Calculated properties

Ba₂AuCuAs₂ in P6̄m2 by PBEsol -> bulk modulus B_0 59 GPa
MgScRhZn in F4̄3m by PBEsol -> bulk modulus B_0 104 GPa
AgAs₂ in P2₁/c by PBEsol -> bulk modulus B_0 61 GPa
Li10ZnAgCu2 in C2 by PET-OMat-S (machine-learned potential) -> bulk modulus B_0 28 GPa
NaCuC₂ in P4/mmm by PBEsol -> bulk modulus B_0 46 GPa
RbCdIrCl₆ in P312 by MACE-MPA-0+D3(BJ) (machine-learned potential) -> bulk modulus B_0 16 GPa
Sr₂ScO₃F in P4/nmm by SevenNet-0 (machine-learned potential) -> bulk modulus B_0 91 GPa
Ti₆Bi₂P in P6̄2m by MACE-MPA-0 (machine-learned potential) -> bulk modulus B_0 113 GPa
Sr6Sn2O in P-3m1 by PBEsol -> bulk modulus B_0 32 GPa
Pd₂PtB₂ in C2 by PET-OMAD-S (machine-learned potential) -> bulk modulus B_0 213 GPa
MgCd2Sn2Se5 in R3m by MACE-MPA-0 (machine-learned potential) -> bulk modulus B_0 53 GPa
BaCa3Co2Na2N2 in Fmmm by PBEsol -> bulk modulus B_0 55 GPa
Fe₄Pt₃Cu₂ in C2/m by PET-OMat-S (machine-learned potential) -> bulk modulus B_0 154 GPa
YAg2GaAl in P4/nmm by PET-OMAD-S (machine-learned potential) -> bulk modulus B_0 90 GPa
V₁₀CuAu in C2/m by PET-OMAD-S (machine-learned potential) -> bulk modulus B_0 180 GPa
Ru2CoAl2 in I4/mmm by PET-OMat-S (machine-learned potential) -> bulk modulus B_0 173 GPa